{"compound": "Al(CH3)Cl(ads) on W(110)", "method": "rev-vdW-DF2", "remark": "a bond is so stretched that an adsorbate may be little more than its pieces; some starts fell apart, so it may be short-lived", "d_min(Al–W), adsorbate Al to surface W [Å]": 2.61, "d_min(Cl–W), adsorbate Cl to surface W [Å]": 2.55, "Al–C bond length in the adsorbate [Å]": 1.96, "C–H bond length in the adsorbate [Å]": 1.10}
{"compound": "AlMe3 adsorbed on bare tetragonal W2N(001), of the β-Mo2N type", "system": "coverage 0.68 per nm², intact", "method": "r2SCAN+rVV10", "remark": "the surface is metastable, as it has a lower form", "d_min(Al_ads-W_surf) [Å]": 2.56, "d_min(C_ads-W_surf) [Å]": 2.31, "largest change in Al–C bond distance upon adsorption [Å]": 0.294, "largest change in C–H bond distance upon adsorption [Å]": 0.026}